[DFT-r2SCAN] Ag6TeO6 in R-3: root-mean-square displacement of silver along the c axis at 298 K = 0.153 Å, square root of the mean-square displacement (MSD) of Ag along an axis normal to c at 298 K = 0.170 Å, root-mean-square displacement of tellurium along the c axis at 298 K = 0.110 Å, square root of the mean-square displacement (MSD) of Te along an axis normal to c at 298 K = 0.115 Å, root-mean-square displacement of oxygen along the c axis at 298 K = 0.130 Å, square root of the mean-square displacement (MSD) of O along an axis normal to c at 298 K = 0.137 Å
[r²SCAN+U] MnHfF6 (manganese hafnium fluoride) in R-3: root-mean-square displacement of manganese along the c axis at 298 K = 0.097 Å, square root of the mean-square displacement (MSD) of Mn along an axis normal to c at 298 K = 0.103 Å, root-mean-square displacement of hafnium along the c axis at 298 K = 0.091 Å, square root of the mean-square displacement (MSD) of Hf along an axis normal to c at 298 K = 0.097 Å, root-mean-square displacement of fluorine along the c axis at 298 K = 0.156 Å, square root of the mean-square displacement (MSD) of F along an axis normal to c at 298 K = 0.152 Å
[DFT-r2SCAN] Zn2InGaO5 in P63/mmc: root-mean-square displacement of zinc along the c axis at 298 K = 0.079 Å, square root of the mean-square displacement (MSD) of Zn along an axis normal to c at 298 K = 0.082 Å, root-mean-square displacement of indium along the c axis at 298 K = 0.084 Å, square root of the mean-square displacement (MSD) of In along an axis normal to c at 298 K = 0.062 Å, root-mean-square displacement of gallium along the c axis at 298 K = 0.073 Å, square root of the mean-square displacement (MSD) of Ga along an axis normal to c at 298 K = 0.065 Å
[DFT-r2SCAN] LaFeSi2 (lanthanum iron silicide) in Cmcm: rms displacement of La along the a axis at 298 K = 0.067 Å, root mean square displacement (RMSD) of La along the crystallographic b axis at 298 K = 0.074 Å, root-mean-square displacement of lanthanum along the c axis at 298 K = 0.069 Å, rms displacement of Fe along the a axis at 298 K = 0.085 Å, root mean square displacement (RMSD) of Fe along the crystallographic b axis at 298 K = 0.072 Å, root-mean-square displacement of iron along the c axis at 298 K = 0.078 Å